Calculated properties

Q: What does DFT-r2SCAN give for Nb$_{3}$ZrC$_{4}$ in I4/mmm?
A: The √⟨v_F²⟩ is 7.01 10⁵ m/s, the plasma frequency for light polarized along a is 6.64 eV, the unscreened plasma frequency along b is 6.64 eV and the plasma frequency along the c axis is 5.14 eV.